compound	symmetry	system	theory	remark	result
tetragonal Sr2AuSb	P4/mmm	-	DFT (LDA)	without LO-TO splitting	top optical phonon 162 cm⁻¹
tetragonal BaGaAlSe4	P4/nbm	+1.5% biaxial strain in the (001) plane, other dimensions held	r2SCAN+D3(BJ)-ATM+SOC	-	energy relative to the unstrained cell 2.666 meV/atom; mean in-plane stress, positive in tension 0.958 GPa